Simulation summary

monoclinic Li₄NF (C2/c, No. 15); r²SCAN; energy of formation: -1.33 eV per atom
orthorhombic CoCrN₂ (Pna2₁, No. 33); r²SCAN; net moment: 0.25 μB per atom
AgCl2 (Pbca); PBE; net moment: 0.00 μB per atom
orthorhombic LaBiO₃ (Pnma, No. 62); HSE06; theoretical least direct gap: 3.59 eV
rhombohedral Be₅AlC₃ (R3̄m, No. 166); r²SCAN; net moment: 0.00 μB per atom
tetragonal RbCrF₄ (P4/mbm, No. 127); r2SCAN with spin-orbit coupling in second variation; orbital moment of the most magnetic atom in r2SCAN: -0.029 μB
orthorhombic NaBeH₃ (Pnma, No. 62); r²SCAN; density: 1.14 g/cm³; cohesive energy: 2.63 eV/atom
tetragonal Tl₄SnSe₃ (I4/mcm, No. 140); r2SCAN+rVV10; density: 8.77 g/cm³; energy above competing phases: 34 meV/atom; cohesive energy: 3.03 eV/atom; states at Fermi level: 0.00 per eV per atom [measured: Tl4SnSe3 (tetragonal, P4/ncc): density = 8.25 g/cm³ (experimental density)]
TbBiF6 (Fm-3m); r²SCAN; volume: 22.1 Å³ per atom
tetragonal LiNdO₂ (P4̄m2, No. 115); r²SCAN; volume: 12.9 Å³ per atom
tetragonal Li₂SO₄ (lithium sulfate) (I4̄2m, No. 121); r2SCANh; energy of formation: -1.97 eV per atom [measured: Li2SO4 (II, P21/c): formation enthalpy = -1434.4 kJ/mol]
monoclinic Pm₄Bi₂O₉ (C2/m, No. 12); r²SCAN; energy of formation: -2.87 eV per atom
trigonal LiSrI₃ (P3m1, No. 156); r2SCAN+rVV10; energy of formation: -1.67 eV per atom
hexagonal CsLuO₂ (P6₃/mmc, No. 194); DD-RSH-CAM with spin-orbit coupling; theoretical band gap: 5.29 eV
hexagonal RhNb₃S₆ (P6₃22, No. 182); r²SCAN; volume: 17.5 Å³ per atom
hexagonal HoMgGa (P6̄2m, No. 189); r²SCAN; density: 6.52 g/cm³; energy above competing phases: -50 meV/atom; states at Fermi level: 0.11 per eV per atom
tetragonal BaSrTaMoO₆ (P4/nmm, No. 129); r²SCAN; density: 7.38 g/cm³; energy above competing phases: 11 meV/atom; cohesive energy: 6.42 eV/atom
rhombohedral Na₂CaSc₂S₅ (R3m, No. 160); r2SCAN+rVV10; density: 2.71 g/cm³; energy above competing phases: 66 meV/atom; cohesive energy: 4.89 eV/atom
L10 CrPd (P4/mmm); PBE; net moment: 0.00 μB per atom
rhombohedral Fe₄AlCr₃O₁₂ (R32, No. 155); r2SCAN linear response; Curie-Weiss temperature by linear response: -893 K
trigonal Mn₃ScO₅H (P3̄m1, No. 164); r2SCAN+rVV10; density: 4.17 g/cm³; cohesive energy: 5.39 eV/atom
CoS (F-43m); r²SCAN; density: 4.26 g/cm³; energy above competing phases: -37 meV/atom; cohesive energy: 4.35 eV/atom [measured: CoS (P63/mmc): density = 5.95 g/cm³, cohesive energy = 4.1 eV per atom]
rhombohedral Ga₂SnTe₃ (R3m, No. 160); r²SCAN; energy of formation: -0.35 eV per atom
KNbBr6 (I-4); HSE06; theoretical least direct gap: 2.38 eV
orthorhombic La₃WN₅ (Amm2, No. 38); r²SCAN; volume: 15.7 Å³ per atom
orthorhombic LaMgAl (Imma, No. 74), (011) face; r²SCAN; surface energy: 1.11 J/m²
MnNiPdZn2 (P2/m); r²SCAN; theoretical band gap: 0.00 eV
monoclinic V₂F₇ (C2/c, No. 15); r2SCAN+U; net moment: 0.00 μB per atom
Li6MgZrO6 (R3); r²SCAN; density: 3.15 g/cm³; energy above competing phases: 52 meV/atom; cohesive energy: 4.92 eV/atom
CsTlPb2F6 (Fm-3m); PBE; volume: 23.3 Å³ per atom
trigonal KAlMo₂O₈ (potassium aluminum molybdate) (P3̄m1, No. 164); r²SCAN; bulk modulus: 44 GPa
TaNi6In (P4/mmm); r²SCAN; shear modulus: 100 GPa; Young's modulus: 258 GPa